r2SCAN meta-GGA predicts that TaNbO5 (space group Cc) has a stiffness coefficient c44 of 35.2 GPa, a stiffness coefficient c55 of 50.7 GPa, a stiffness coefficient c66 of 52.5 GPa, a stiffness coefficient c15 of 37.4 GPa, a stiffness coefficient c25 of 26.6 GPa and a stiffness coefficient c35 of 34.8 GPa. r2SCAN+rVV10 and r2SCAN gives Zr(H2PO4)(PO4)·2H2O (space group P21) a stiffness coefficient c44 of 5.3 GPa, a stiffness coefficient c55 of 10.2 GPa, a stiffness coefficient c66 of 13.7 GPa, a stiffness coefficient c15 of 3.7 GPa, a stiffness coefficient c25 of 6.9 GPa and a stiffness coefficient c35 of 1.2 GPa. r2SCAN+rVV10 and r2SCAN predicts that GeO2N (space group Pm) has a stiffness coefficient c46 of 1.0 GPa. r2SCAN+U and HSE06 gives GeVMoO6 (space group Pc) a stiffness coefficient c11 of 323 GPa, a stiffness coefficient c12 of 202 GPa, a stiffness coefficient c13 of 178 GPa, a stiffness coefficient c22 of 320 GPa, a stiffness coefficient c23 of 177 GPa and a stiffness coefficient c33 of 455 GPa. r2SCAN+U and HSE06 predicts that BiNi2ScO6 (space group R3) has a stiffness coefficient c11 of 286 GPa, a stiffness coefficient c12 of 135 GPa, a stiffness coefficient c13 of 119 GPa, a stiffness coefficient c33 of 237 GPa, a stiffness coefficient c44 of 88.0 GPa and a stiffness coefficient c14 of -4.7 GPa. r2SCAN+U and HSE06 gives BaCoRuO6 (space group P312) a stiffness coefficient c11 of 214 GPa, a stiffness coefficient c12 of 112 GPa, a stiffness coefficient c13 of 55.7 GPa, a stiffness coefficient c33 of 113 GPa, a stiffness coefficient c44 of 33.9 GPa and a stiffness coefficient c15 of -17.8 GPa. r2SCAN meta-GGA gives Ca3Ga3SbSi2O14 (space group P321) a stiffness coefficient c11 of 162 GPa, a stiffness coefficient c12 of 85.0 GPa, a stiffness coefficient c13 of 83.1 GPa, a stiffness coefficient c33 of 234 GPa, a stiffness coefficient c44 of 33.9 GPa and a stiffness coefficient c14 of 1.0 GPa. r2SCAN meta-GGA gives MgAl4S7 (space group Pmn2_1) a stiffness coefficient c44 of 10.5 GPa, a stiffness coefficient c55 of 19.2 GPa and a stiffness coefficient c66 of 19.5 GPa. r2SCAN meta-GGA predicts that CuNiSbS3 (space group P2_12_12_1) has a stiffness coefficient c11 of 65.6 GPa, a stiffness coefficient c12 of 38.8 GPa, a stiffness coefficient c13 of 40.7 GPa, a stiffness coefficient c22 of 108 GPa, a stiffness coefficient c23 of 40.1 GPa and a stiffness coefficient c33 of 97.2 GPa. r2SCAN+rVV10 and r2SCAN predicts that InSbSe (space group Pm) has a stiffness coefficient c44 of 8.3 GPa, a stiffness coefficient c55 of 4.5 GPa, a stiffness coefficient c66 of 16.7 GPa, a stiffness coefficient c15 of 2.1 GPa, a stiffness coefficient c25 of -2.9 GPa and a stiffness coefficient c35 of -0.6 GPa. r2SCAN+rVV10 and r2SCAN predicts that ordered Mg0.5Cd0.5Te (space group Amm2) has a stiffness coefficient c44 of 12.1 GPa, a stiffness coefficient c55 of 12.3 GPa and a stiffness coefficient c66 of 7.3 GPa. r2SCAN+U and HSE06 predicts that Co3MnS4 (space group P-43m) has a stiffness coefficient c11 of 73.1 GPa, a stiffness coefficient c12 of 20.0 GPa and a stiffness coefficient c44 of 22.7 GPa. r2SCAN+rVV10 and r2SCAN predicts that TeS2 (space group C2) has a stiffness coefficient c46 of -9.4 GPa. r2SCAN+rVV10 and r2SCAN gives ordered MoSe1.5S0.5 (space group P3m1) a stiffness coefficient c11 of 197 GPa, a stiffness coefficient c12 of 49.0 GPa, a stiffness coefficient c13 of 11.4 GPa, a stiffness coefficient c33 of 48.5 GPa, a stiffness coefficient c44 of 15.5 GPa and a stiffness coefficient c14 of -0.1 GPa. r2SCAN meta-GGA predicts that Nd3CuSiS7 (space group P63) has a stiffness coefficient c11 of 126 GPa, a stiffness coefficient c12 of 42.0 GPa, a stiffness coefficient c13 of 50.3 GPa, a stiffness coefficient c33 of 109 GPa and a stiffness coefficient c44 of 37.7 GPa. r2SCAN meta-GGA predicts that Na2TiF6 (space group P321) has a stiffness coefficient c11 of 57.0 GPa, a stiffness coefficient c12 of 26.2 GPa, a stiffness coefficient c13 of 28.1 GPa, a stiffness coefficient c33 of 40.2 GPa, a stiffness coefficient c44 of 16.6 GPa and a stiffness coefficient c14 of 0.4 GPa.